Simulation summary

Formula  System  Functional  Remark  Result
Ru/o-Hf0.5Zr0.5O2/Ru stack in short circuit ((111)-oriented Pca2_1 film, (0001)-oriented metal)  6 cation planes thick, ordered alloy, hcp Ru strained to fit the film, abrupt single-domain model, polarization counted from cubic fluorite, with Mg in place of all the outermost cations and 1 O removed for each outermost cation at its top interface, polarized away from the top interface  PBEsol on r²SCAN+rVV10 geometries  not checked against measurements  out-of-plane electric field in the film (negative if it opposes the polarization) -6.0 MV/cm
Pt(111)/w-AlN(0001)/Pt(111) capacitor in short circuit  8 cation planes thick, fcc Pt strained to fit the film, abrupt single-domain model, with 1 N removed and 1 O added for each outermost cation at its top interface, polarized away from the top interface  TASK on r²SCAN+rVV10 geometries  not checked against measurements; an electrode reconstructed  out-of-plane electric field in the film (negative if it opposes the polarization) 4.8 MV/cm
a shorted capacitor of wurtzite Al0.67Sc0.33N (0001) between Pt(111) electrodes  8 cation planes thick, ordered alloy with zigzag chains of the rarer cation, fcc Pt strained to fit the film, abrupt single-domain model, with Ta in place of the metal of the electrode's first plane at its top interface, polarized toward the top interface  TASK on r²SCAN+rVV10 geometries  not checked against measurements; an electrode reconstructed  out-of-plane electric field in the film (negative if it opposes the polarization) -0.9 MV/cm
shorted capacitor of polar (Pca21) Hf0.5Zr0.5O2 (001) on Ti-ended TiN(111) and under RuAl(110)  8 cation planes thick, ordered alloy, rock-salt TiN and CsCl-type RuAl strained to fit the film, abrupt single-domain model, polarization counted from cubic fluorite, polarized toward the top interface  TASK on r²SCAN+rVV10 geometries  not checked against measurements  out-of-plane electric field in the film (negative if it opposes the polarization) 5.2 MV/cm
a shorted capacitor of polar (Pca21) ZrO2 (111) between Ru(0001) electrodes  6 cation planes thick, hcp Ru strained to fit the film, abrupt single-domain model, polarization counted from cubic fluorite, with 1/2 O removed and 1/2 F added for each outermost cation at its top interface, polarized away from the top interface  LDA on r²SCAN+rVV10 geometries  not checked against measurements  out-of-plane electric field in the film (negative if it opposes the polarization) 2.8 MV/cm
V/o-Hf0.5Zr0.5O2/V stack in short circuit ((001)-oriented Pca2_1 film, (111)-oriented metal)  film: 8 cation layers, ordered alloy, single domain, electrodes: BCC V strained to film, interfaces: abrupt, polarization reference: cubic fluorite  LDA on r²SCAN+rVV10 geometries  not checked against measurements; an electrode reconstructed  out-of-plane electric field in the film (negative if it opposes the polarization) 1.1 MV/cm
a shorted capacitor of polar (Pca21) ZrO2 (001) between Ag(111) electrodes  8 cation planes thick, fcc Ag strained to fit the film, abrupt single-domain model, polarization counted from cubic fluorite  PBEsol on r²SCAN+rVV10 geometries  not checked against measurements; the electrode is strained by up to 5.3%  out-of-plane electric field in the film (negative if it opposes the polarization) -0.3 MV/cm
MFM capacitor of tetragonal (P4mm) PbZr0.5Ti0.5O3 (001) with its Ni-terminated NiAl(001) top and bottom electrodes shorted  16 cation planes thick, ending in (Zr,Ti)O2 below and PbO above, ordered alloy, CsCl-type NiAl strained to fit the film, abrupt single-domain model, polarized away from the top interface  r²SCAN+rVV10  not checked against measurements; carriers spilled into the film in r2SCAN+rVV10, so barriers and fields reflect a pinned band edge, not the interface  out-of-plane electric field in the film (negative if it opposes the polarization) -5.7 MV/cm
Ru/o-HfO2/Ru stack in short circuit ((111)-oriented Pca2_1 film, (0001)-oriented metal)  6 cation planes thick, hcp Ru strained to fit the film, abrupt single-domain model, polarization counted from cubic fluorite, with 1/2 O removed and 1/2 F added for each outermost cation at its top interface, polarized away from the top interface  LDA on r²SCAN+rVV10 geometries  not checked against measurements  out-of-plane electric field in the film (negative if it opposes the polarization) 3.0 MV/cm
tetragonal P42/nmc Hf0.5Zr0.5O2 (100) film sandwiched between Ir(110) electrodes under short-circuit conditions  8 cation planes thick, ordered alloy, clamped to the polar phase's lattice, pseudocubic indices, fourfold axis in the plane along the polar phase's long axis, fcc Ir strained to fit the film, abrupt single-domain model  RPBE on r²SCAN+rVV10 geometries  not checked against measurements  out-of-plane electric field in the film (magnitude) 0.0 MV/cm
Cu(111)/w-Ga0.67Sc0.33N(0001)/Cu(111) capacitor in short circuit  single-domain film of 8 cation layers, minority cations ordered in zigzag chains, sharp interfaces, fcc Cu electrodes strained to the film lattice  LDA on r²SCAN+rVV10 geometries  not checked against measurements  out-of-plane electric field in the film (negative if it opposes the polarization) -0.1 MV/cm
metal-ferroelectric-metal stack of (001)-oriented P4mm KNbO3 and V(001) electrodes at zero bias  16 cation planes thick, ending in NbO2 below and KO above, bcc V strained to fit the film, abrupt single-domain model, polarized away from the top interface, reached by spontaneous reversal from the opposite polarity  PBEsol on r²SCAN+rVV10 geometries  not checked against measurements; the electrode is strained by up to 5.8%; sensitive to the k-mesh; carriers spilled into the film in r2SCAN+rVV10, so barriers and fields reflect a pinned band edge, not the interface  out-of-plane electric field in the film (negative if it opposes the polarization) 0.5 MV/cm
shorted capacitor of tetragonal (P42/nmc) HfO2 (100) between O-ended RuO2(100) electrodes  8 cation planes thick, clamped to the polar phase's lattice, pseudocubic indices, fourfold axis in the plane along the polar phase's long axis, rutile RuO2 strained to fit the film, abrupt single-domain model  RPBE on r²SCAN+rVV10 geometries  not checked against measurements; the film's middle turned polar; an electrode reconstructed  out-of-plane electric field in the film (magnitude) 0.4 MV/cm
short-circuited VN(001)/wurtzite Al0.67Sc0.33N(0001)/VN(001) capacitor  monodomain ordered-alloy ferroelectric (zigzag minority-cation chains) 8 cation layers thick, B1 VN constrained to its in-plane lattice, abrupt interfaces  r²SCAN+rVV10  not checked against measurements; sensitive to spin  out-of-plane electric field in the film (negative if it opposes the polarization) -4.7 MV/cm
ferroelectric Pca2_1 ZrO2(001) film sandwiched between Mo-terminated MoN(0001) electrodes under short-circuit conditions  8 cation layers, mismatch taken up by straining the NiAs-type MoN, abrupt interfaces, no domain walls, P = 0 taken at cubic fluorite  self-consistent HSE06 on r²SCAN+rVV10 geometries  not checked against measurements; the electrode is strained by up to 7.6%; a hybrid is unreliable in the metal  out-of-plane electric field in the film (negative if it opposes the polarization) 5.4 MV/cm
a shorted capacitor of polar (Pca21) Hf0.5Zr0.5O2 (001) between W(110) electrodes  8 cation planes thick, ordered alloy, bcc W strained to fit the film, abrupt single-domain model, polarization counted from cubic fluorite, with V in place of all the outermost cations and 1/2 O added for each outermost cation at its top interface, polarized away from the top interface  r²SCAN+rVV10  not checked against measurements; sensitive to spin  out-of-plane electric field in the film (negative if it opposes the polarization) -0.1 MV/cm
ferroelectric Pca2_1 HfO2(001) film sandwiched between B-terminated ZrB2(0001) electrodes under short-circuit conditions  8 cation layers, mismatch taken up by straining the AlB2-type ZrB2, abrupt interfaces, no domain walls, P = 0 taken at cubic fluorite  RPBE on r²SCAN+rVV10 geometries  not checked against measurements  out-of-plane electric field in the film (negative if it opposes the polarization) 6.4 MV/cm
Mo(110)/w-Al0.67Sc0.33N(0001)/Mo(110) capacitor in short circuit  8 cation planes thick, ordered alloy with zigzag chains of the rarer cation, bcc Mo strained to fit the film, abrupt single-domain model, with Hf in place of all the outermost cations at its top interface, polarized toward the top interface  TASK on r²SCAN+rVV10 geometries  not checked against measurements  out-of-plane electric field in the film (negative if it opposes the polarization) 1.1 MV/cm
a shorted capacitor of polar (Pca21) HfO2 (001) between Mo(110) electrodes  10 cation planes thick, bcc Mo strained to fit the film, abrupt single-domain model, polarization counted from cubic fluorite  TASK on r²SCAN+rVV10 geometries  not checked against measurements  out-of-plane electric field in the film (negative if it opposes the polarization) 2.1 MV/cm
short-circuited ZrN(111)/ZnO(0001)/ZrN(111) capacitor with a wurtzite film and N-terminated electrodes  8-cation-layer monodomain film, abrupt interfaces, NaCl-type ZrN strained to match  RPBE on r²SCAN+rVV10 geometries  not checked against measurements; carriers spilled into the film in r2SCAN+rVV10, so barriers and fields reflect a pinned band edge, not the interface  out-of-plane electric field in the film (negative if it opposes the polarization) -6.8 MV/cm
shorted capacitor of monoclinic (P21/c) Hf0.5Zr0.5O2 (001) between RuAl(110) electrodes  8 cation planes thick, ordered alloy, clamped to the polar phase's lattice, twofold axis a along the polar phase's long axis, CsCl-type RuAl strained to fit the film, abrupt single-domain model  LDA on r²SCAN+rVV10 geometries  not checked against measurements  out-of-plane electric field in the film (magnitude) 0.0 MV/cm
metal-ferroelectric-metal stack of (001)-oriented P4mm PbZr0.5Ti0.5O3 and Pd(001) electrodes at zero bias  17 cation planes, PbO-terminated, ordered alloy, fcc Pd strained to the film, single domain  RPBE on r²SCAN+rVV10 geometries  not checked against measurements; an interface reacted  out-of-plane electric field in the film (negative if it opposes the polarization) 0.6 MV/cm
a shorted capacitor of tetragonal (P4mm) PbTiO3 (001) between RuO2-ended SrRuO3(001) electrodes  17 cation planes thick, ending in PbO, cubic perovskite SrRuO3 strained to fit the film, abrupt single-domain model, with Ca in place of all the outermost cations at its top interface, polarized away from the top interface  r²SCAN+rVV10  not checked against measurements; sensitive to spin; a band edge is near the Fermi level in r2SCAN+rVV10, so carriers may spill into the film  out-of-plane electric field in the film (negative if it opposes the polarization) -4.4 MV/cm
MFM capacitor of tetragonal (P4mm) PbTiO3 (001) with its Co-terminated CoAl(001) top and bottom electrodes shorted  16 cation planes, TiO2/PbO terminated (bottom/top), CsCl-type CoAl electrodes strained to the film, abrupt monodomain model, P pointing toward the top interface  LDA on r²SCAN+rVV10 geometries  not checked against measurements; carriers spilled into the film in r2SCAN+rVV10, so barriers and fields reflect a pinned band edge, not the interface  out-of-plane electric field in the film (negative if it opposes the polarization) -2.7 MV/cm
Mo/o-Hf0.5Zr0.5O2/Mo stack in short circuit ((001)-oriented Pca2_1 film, (110)-oriented metal)  8 cation planes thick, ordered alloy, bcc Mo strained to fit the film, single domain, polarization counted from cubic fluorite, with Si in place of all the outermost cations at its top interface, polarized away from the top interface  TASK on r²SCAN+rVV10 geometries  not checked against measurements  out-of-plane electric field in the film (negative if it opposes the polarization) -1.2 MV/cm
(001) slab of ZrO2 in the polar orthorhombic Pca2_1 phase between the NiO2 faces of shorted LaNiO3(001) electrodes  8 cation layers thick, cubic perovskite LaNiO3 electrodes strained to the film, abrupt single-domain model, P relative to cubic fluorite  self-consistent HSE06 on r²SCAN+rVV10 geometries  not checked against measurements; the electrode is strained by up to 5.7%; an electrode reconstructed; sensitive to spin; carriers spilled into the film in r2SCAN+rVV10, so barriers and fields reflect a pinned band edge, not the interface; a hybrid is unreliable in the metal  out-of-plane electric field in the film (negative if it opposes the polarization) -1.5 MV/cm
short-circuited metal/ferroelectric/metal stack of wurtzite Al0.67Sc0.33N (0001) on W(110), topped by Al(111)  8 cation planes thick, ordered alloy with zigzag chains of the rarer cation, bcc W and fcc Al strained to fit the film, abrupt single-domain model, polarized away from the top interface  PBEsol on r²SCAN+rVV10 geometries  not checked against measurements; an electrode reconstructed  out-of-plane electric field in the film (negative if it opposes the polarization) 2.6 MV/cm
a shorted capacitor of wurtzite Al0.86B0.14N (0001) between MoSi2(110) electrodes  8 cation planes thick, ordered alloy with zigzag chains of the rarer cation, tetragonal MoSi2 strained to fit the film, abrupt single-domain model  LDA on r²SCAN+rVV10 geometries  not checked against measurements; an electrode reconstructed  out-of-plane electric field in the film (negative if it opposes the polarization) -2.1 MV/cm
ferroelectric Pca2_1 ZrO2(001) film sandwiched between Zr-terminated ZrN(111) electrodes under short-circuit conditions  8 cation layers, rock-salt ZrN strained to match the film, abrupt interfaces, single domain, polarization referenced to cubic fluorite  LDA on r²SCAN+rVV10 geometries  not checked against measurements; the electrode is strained by up to 6.2%; a band edge is near the Fermi level in r2SCAN+rVV10, so carriers may spill into the film  out-of-plane electric field in the film (negative if it opposes the polarization) -2.7 MV/cm
ferroelectric Pca2_1 Hf0.5Zr0.5O2(001) film sandwiched between Ti-terminated TiN(111) electrodes under short-circuit conditions  ordered-alloy film of 8 cation layers, rocksalt TiN strained to the film lattice, monodomain with sharp interfaces, P relative to cubic fluorite, 1/2 H added per outermost cation at the top interface, P directed toward the top electrode  LDA on r²SCAN+rVV10 geometries  not checked against measurements  out-of-plane electric field in the film (negative if it opposes the polarization) 2.5 MV/cm
short-circuited Zr(0001)/wurtzite Zn0.67Mg0.33O(0001)/Zr(0001) capacitor  8 cation planes across the film, ordered cation sublattice with zigzag chains of the minority species, film's in-plane lattice imposed on hcp Zr, no domain walls  r²SCAN+rVV10  not checked against measurements; an interface reacted; carriers spilled into the film in r2SCAN+rVV10, so barriers and fields reflect a pinned band edge, not the interface  out-of-plane electric field in the film (negative if it opposes the polarization) 5.3 MV/cm
W/o-ZrO2/W stack in short circuit ((001)-oriented Pca2_1 film, (110)-oriented metal)  8 cation planes thick, bcc W strained to fit the film, abrupt single-domain model, polarization counted from cubic fluorite, with 1 O removed for each outermost cation at its top interface, polarized toward the top interface  r²SCAN+rVV10  not checked against measurements  out-of-plane electric field in the film (negative if it opposes the polarization) -5.1 MV/cm